| Compound | Space group | Theory | Imaginary part of the interband dielectric function at 0.5 eV | Imaginary part of the interband dielectric function at 0.75 eV | Imaginary part of the interband dielectric function at 1 eV | Imaginary part of the interband dielectric function at 1.25 eV | Imaginary part of the interband dielectric function at 1.5 eV | Imaginary part of the interband dielectric function at 2 eV |
|---|---|---|---|---|---|---|---|---|
| intermetallic Sc2RhAl | P4/mmm | r²SCAN | 16 | 13 | 18 | 23 | 25 | 20 |
| intermetallic MnNiPdGa | F-43m | r²SCAN | 11 | 8.1 | 9.4 | 11 | 8.5 | 10 |